At the HSE06 hybrid DFT level, a neutral sulfur interstitial in Cu3PS4 (P-43m) (supercell size: 32 atoms) (remark: doubtful: the run may have ended in a false, metastable or unconverged electronic or spin state) shows a N(E) within ~0.4 eV of EF of 0.246 states/eV per atom.
According to r2SCAN+rVV10+SOC, a neutral silicon vacancy (next to 5 Si, 1 V and 4 W) in W4VSi10 (Fmmm) (supercell size: 45 atoms) has a N(E) within ~0.4 eV of EF of 0.316 states/eV per atom.
At the r2SCAN+SOC level, a substitutional silver impurity at the magnesium site in Pt2YMg4 (P42/mnm) (sublattice concentration 1/32) shows a N(E) within ~0.4 eV of EF of 0.482 states/eV per atom.
According to r2SCAN meta-GGA, Li substituting for Si in Hf5Si3 (P63/mcm) (1 in 12) has a N(E) within ~0.4 eV of EF of 0.492 states/eV per atom.
At the HSE06 hybrid DFT level, PbBiRu (Fdd2) shows a N(E) within ~0.4 eV of EF of 0.464 states/eV per atom.
At the r2SCAN+rVV10 level, a substitutional magnesium impurity at the titanium site in D022 Al3Ti (dopant: Mg, 20%) shows a N(E) within ~0.4 eV of EF of 0.366 states/eV per atom.
At the r2SCAN meta-GGA level, a substitutional vanadium impurity at the niobium site in Mo7Nb (P4/mmm) (sublattice concentration 1/4) shows a N(E) within ~0.4 eV of EF of 0.511 states/eV per atom.
At the vdW-DF-cx level, neutral antisite bismuth on the gallium sublattice in SnGaBiTe (R3m) (supercell size: 28 atoms) shows a N(E) within ~0.4 eV of EF of 0.107 states/eV per atom.
According to r2SCAN+D3(BJ)-ATM, a neutral Ta vacancy (site 2 of 7) in Ta13W3 (Amm2) (32-atom cell) has a N(E) within ~0.4 eV of EF of 1.042 states/eV per atom.
At the HISS level, neutral antisite aluminum on the germanium sublattice in Al4Y3Ge2 (P31m) (supercell size: 27 atoms) (remark: doubtful: the average over energy may be far from the value at the Fermi level itself, and can even change the other way) shows a N(E) within ~0.4 eV of EF of 0.322 states/eV per atom.
At the PBEsol+SOC level, SnV2O6 (P-31m) shows a N(E) within ~0.4 eV of EF of 0.488 states/eV per atom, a largest local spin magnetic moment μ_spin of 0.866 Bohr magnetons and a maximum on-site orbital magnetic moment (absolute value) of 0.020 Bohr magnetons.
According to DFT (PBEsol), a neutral gallium vacancy (3-fold site) in Ga5Sr6N (R-3c) (supercell size: 24 atoms) has a N(E) within ~0.4 eV of EF of 0.465 states/eV per atom.
According to HSE06 hybrid DFT, neutral interstitial carbon in InCu6Ag (P-6m2) (supercell size: 24 atoms) has a N(E) within ~0.4 eV of EF of 0.207 states/eV per atom.
According to HSE06 hybrid DFT, a substitutional hafnium impurity at the indium site (7-fold site) in In7Pd3 (Im-3m) (sublattice concentration 1/28) has a N(E) within ~0.4 eV of EF of 0.210 states/eV per atom.
At the DFT (PBEsol) level, a substitutional aluminum impurity at the iron site in AgNi6Fe (P4/mmm) (sublattice concentration 1/4) shows a N(E) within ~0.4 eV of EF of 1.077 states/eV per atom, a spin polarization near the Fermi level of -47.89 %, a total spin moment ms of the cell of 20.34 Bohr magnetons and a largest local spin magnetic moment μ_spin of 2.763 Bohr magnetons.
According to HSE06 hybrid DFT, a neutral platinum vacancy (5-fold site) in AuPt3Sr2Ge4 (P-4m2) (supercell size: 30 atoms) has a N(E) within ~0.4 eV of EF of 0.355 states/eV per atom.